Computed values

Within WC, LiNa2 (P-3m1, #164) is found to have an out-of-plane (c-axis) ρλ product of 14.33 10⁻¹⁶ Ω m² and an alloy formation energy referenced to the Im-3m phases of lithium and sodium of 37.37 meV/atom.
Within LDA, AgK (P4/mmm, #123) is found to have an out-of-plane (c-axis) ρλ product of 43.40 10⁻¹⁶ Ω m².
Within PBEsol, TiRu (R-3m) is found to have an out-of-plane (c-axis) ρλ product of 14.55 10⁻¹⁶ Ω m².
Within PBEsol, RuAl (ruthenium aluminide) (R-3m, #166) is found to have an out-of-plane (c-axis) ρλ product of 5.611 10⁻¹⁶ Ω m².
HfRu (R-3m) was studied in PBEsol, where its out-of-plane (c-axis) ρλ product equals 19.98 10⁻¹⁶ Ω m².
CuLi (P4/mmm, #123) was studied in r2SCAN, where its out-of-plane (c-axis) ρλ product equals 8.898 10⁻¹⁶ Ω m².
rutile osmium dioxide was studied in PBEsol, where its out-of-plane (c-axis) ρλ product equals 15.90 10⁻¹⁶ Ω m².
Within PW91, gamma-titanium aluminide (P4/mmm, #123) is found to have an out-of-plane (c-axis) ρλ product of 10.77 10⁻¹⁶ Ω m².
hcp magnesium was studied in PBEsol, where its out-of-plane (c-axis) ρλ product equals 8.912 10⁻¹⁶ Ω m².
Within PBEsol, Ru3ScTi2 (P-3m1, #164) is found to have an out-of-plane (c-axis) ρλ product of 11.98 10⁻¹⁶ Ω m² and a ScRu–TiRu mixing energy (Pm-3m endmembers as reference) of -11.74 meV/atom.
Within PBE, AlNi (R-3m, #166) is found to have an out-of-plane (c-axis) ρλ product of 7.273 10⁻¹⁶ Ω m².
Within PBEsol, hcp zinc is found to have an out-of-plane (c-axis) ρλ product of 7.575 10⁻¹⁶ Ω m².
L10 AgPd (P4/mmm) was studied in revTPSS, where its out-of-plane (c-axis) ρλ product equals 11.71 10⁻¹⁶ Ω m².
Within SCAN, L10 PdPt (P4/mmm, #123) is found to have an out-of-plane (c-axis) ρλ product of 4.450 10⁻¹⁶ Ω m² and an alloy formation energy referenced to the Fm-3m phases of palladium and platinum of -48.24 meV/atom.
Within PBEsol, AgNi (P4/mmm, #123) is found to have an out-of-plane (c-axis) ρλ product of 8.733 10⁻¹⁶ Ω m² and an alloy formation energy referenced to the Fm-3m phases of nickel and silver of 276.8 meV/atom.
Within PBE, AlTi5 (P-62m, #189) is found to have an out-of-plane (c-axis) ρλ product of 15.28 10⁻¹⁶ Ω m².
BeCd5 (R32, #155) was studied in PBEsol, where its out-of-plane (c-axis) ρλ product equals 12.95 10⁻¹⁶ Ω m².
CaLa (P4/mmm) was studied in PBE, where its out-of-plane (c-axis) ρλ product equals 18.49 10⁻¹⁶ Ω m².
AuMg (R-3m) was studied in PBEsol, where its out-of-plane (c-axis) ρλ product equals 8.718 10⁻¹⁶ Ω m².
Within PBE, IrPd (P4/mmm, #123) is found to have an out-of-plane (c-axis) ρλ product of 4.749 10⁻¹⁶ Ω m².